Calculations on GaSc3O6 [R-3] with r²SCANh (remark: without LO-TO splitting) yield a highest optical phonon frequency at Γ of 705 cm^-1. Calculations on chalcopyrite lithium aluminum ditelluride with AMSET without the carriers' screening of phonons (r²SCAN's bands fitted to HSE06's, with spin-orbit coupling) yield a μ_e (AMSET, 600 K) of 31 cm² V⁻¹ s⁻¹, a maximum n-type power factor at 600 K (AMSET) of 16.1 μW/(cm K²), an n-type Seebeck coefficient S (10¹⁹ cm⁻³, 600 K, AMSET) of -380 μV/K, a ZT at optimal n-type doping (T = 600 K, assumed κ_L) of 0.58, an AMSET electron mobility along the second-best axis at 600 K of 30 cm² V⁻¹ s⁻¹ and a polar optical phonon scattering rate of electrons in the pure crystal at 600 K of 105.1 per ps. Calculations on Zn5TeSe4 [P3m1] with r²SCAN+rVV10 yield a net spin moment of 0.0 μ_B/atom. With r2SCAN, we obtain for tetragonal dysprosium orthoniobate(101) surface a γ_surf of 1.3 J m⁻². Calculations on Mo4Gd4O11 [Pbam] with r2SCAN yield a bulk modulus K of 178 GPa. Calculations on Cd4TeSeS2 [I-42m] with phonons at Γ and the response to a field (r²SCAN+rVV10) yield an ε_s (AMSET input) of 9.8 and an effective polar phonon energy of 29 meV. Calculations on RhBiO3 [Pnma] with AMSET without the carriers' screening of phonons (r²SCAN's bands fitted to HSE06's, with spin-orbit coupling) yield a polar optical phonon (POP) fraction of intrinsic hole scattering at 600 K of 97 %, a best-to-worst-axis S²σ ratio at 600 K from AMSET, at the hole concentration that maximises the best-axis S²σ of 1.5, a (S²σ)_max for hole doping along the highest-PF axis (AMSET, T = 600 K) of 10.0 μW/(cm K²), an AMSET-predicted p-type electrical conductivity at a carrier density of 10¹⁹ cm⁻³ and T = 600 K of 3 S/cm and a hole mobility at p = 10¹⁹ cm⁻³ and 600 K (AMSET) of 2 cm² V⁻¹ s⁻¹. Calculations on SnMgNd2O6 [P21/c] with Boltzmann equation in the hybrid HSE06 yield an off-diagonal fraction κ_OD/κ_L at 300 K from phonon Boltzmann transport at the HSE06 level of 7.98 %, a lattice thermal conductivity anisotropy ratio κ_max/κ_min at 300 K (BTE, HSE06) of 1.16, a lowest principal lattice thermal conductivity κ_lat at T = 300 K with the HSE06 hybrid functional of 4.41 W m⁻¹ K⁻¹, a mean ratio of phonon linewidth to phonon frequency at 300 K from the Boltzmann equation with HSE06 force constants of 2.43 % and an average κ_L at 300 K (HSE06, BTE) of 4.77 W m⁻¹ K⁻¹. With r2SCAN, we obtain for GaCo2Fe8 [R3m] a net spin moment of 2.3 μ_B/atom. With HSE06, on the structure from r²SCAN, of the electrons alone, at long wavelengths, we obtain for SnTi2O6 [P42/mnm] a HSE06 birefringence of 0.139 and an index of refraction calculated with HSE06 of 2.285. Calculations on Rh4Sm3As4 [Immm] with Meep, on r²SCAN yield a 193 nm extinction ratio as a wire-grid polarizer of 22.9 dB and a pass-axis transmittance of the wire grid at 193 nm of 29 %. With r2SCAN, we obtain for the (100) surface of Ti3NbN4 [Pm-3m] a γ_surf of 1.5 J m⁻². With r2SCAN, we obtain for Fe14MnGe [Cmmm] a formation energy from the elements of 0.0 eV atom⁻¹. With Boltzmann equation in r²SCAN, we obtain for LuCuO2 [R-3m] a fractional contribution of intermode tunnelling to κ_ph at T = 300 K from the phonon Boltzmann equation in r2SCAN of 0.47 %, a κ_L,max/κ_L,min (r2SCAN, 300 K) of 1.18, a κ_lat along the lowest-conductivity axis (T = 300 K, r²SCAN) of 18.57 W m⁻¹ K⁻¹, a r2SCAN average phonon linewidth-to-frequency ratio at 300 K of 1.5 % and a directionally averaged lattice thermal conductivity κ_L at 300 K from the r2SCAN phonon BTE of 19.66 W m⁻¹ K⁻¹. Calculations on Ta3Te2 [I4/mmm] with the Boltzmann equation for a metal (on r²SCAN's electron-phonon coupling, with PBEsol's spin-orbit correction) yield a conduction-electron mean free path at 300 K calculated with r2SCAN plus any correction for spin-orbit interaction of 4.4 nm, a phonon-limited electrical resistivity at 300 K (r2SCAN, including any spin-orbit correction) of 44.40 uOhm cm, a r2SCAN square-wire resistivity ρ (w = 8 nm, T = 300 K, any SOC correction included) of 39.4 uOhm cm, a τ_Drude (300 K, r2SCAN, SOC-corrected where applicable) of 7.2 fs, a maximum-to-minimum directional resistivity ratio of 10.47 and an electron-phonon resistivity at 300 K along the direction of highest conductivity of 31.01 uOhm cm. With r2SCAN, we obtain for CuAl2-type iron digermanide a bulk modulus K of 117 GPa. With Meep, on r²SCAN+U with the gap of HSE06, we obtain for Cu2FeO5B ludwigite a 248 nm extinction ratio as a wire-grid polarizer of 16.6 dB and a pass-axis transmittance of the wire grid at 248 nm of 57 %. With r2SCAN, we obtain for Fe3W3N [Fd-3m] a net spin moment of 1.1 μ_B/atom. Measurements on it find a saturation moment per atom of 0.326 μB (eta-6 carbide type, polycrystal, 5 K, SQUID magnetometry). Calculations on Nb3GaN [Cmcm] with isotropic Eliashberg theory in r²SCAN yield a T_c (isotropic Migdal–Eliashberg) of 3.1 K. Calculations on ZnSrF4 [Cmc21] with HSE06 yield a theoretical lowest direct bandgap of 7.19 eV. With Ziman's formula (on r²SCAN's electron-phonon coupling, with PBEsol's spin-orbit correction), we obtain for Al2CoHf6 [P-62m] a phonon-limited TCR at 300 K of 0.349 % per K. Calculations on ZrLa2O5 [Pnma] with MPB, on r²SCAN with the gap of HSE06 yield a min. pitch of two adjacent waveguides operating at 532 nm of 930 nm. Calculations on Al8Fe3 [C2/c] with r²SCAN+DMFT at 600 K with a fixed double counting, paramagnetic, with an assumed rate for phonons (remark: with mostly assumed scattering) yield a DMFT resistivity at 600 K of 126 uOhm cm and a paramagnetic-state thermoelectric power at 600 K from dynamical mean-field theory of 8 μV/K. With r2SCAN, we obtain for ZnLiCsSe2 [I-4m2] a theoretical density of 4.63 g/cc and a formation energy ΔE_cp relative to the most competing phases of -40 meV atom⁻¹. Calculations on Al5P3Se3 [Cm] (temperature: 300, grain: 20) with r2SCAN yield a c-axis phonon thermal conductivity κ_ph at T = 300 K (Boltzmann transport equation, r²SCAN meta-GGA) of 17.99 W m⁻¹ K⁻¹. With vdW-DF-cx, we obtain for Zr2GeAs3 [P-4m2] a formation energy from the elements of -0.9 eV atom⁻¹. Calculations on Mn2K3O8 [R-3m] with r²SCAN+U yield a theoretical density of 2.95 g/cc, a formation energy ΔE_cp relative to the most competing phases of 43 meV atom⁻¹ and a density of states at the Fermi level of 0.29 per eV per atom. With HSE06, we obtain for GaNd3O6 [Cmc21] (remark: 4f levels left out) a theoretical lowest direct bandgap of 5.45 eV. Calculations on beta-disodium diuranate with r2SCAN yield a theoretical band gap E_g of 2.0 eV. Calculations on Tl2Cu2Zr3 [Cmmm] with r2SCAN yield a formation energy from the elements of -0.2 eV atom⁻¹. With r2SCAN, we obtain for Zn3Te2Se [Cc] a LTC in the direction of easiest heat flow at 300 K from the phonon Boltzmann equation at the r2SCAN level of 11.07 W m⁻¹ K⁻¹ and a relative increase in r²SCAN κ_lat at T = 300 K on removing phonon-isotope scattering of 3.3 %. Calculations on Ba3Ta2O8 [R-3m] with r²SCANh yield a net spin moment of 0.0 μ_B/atom.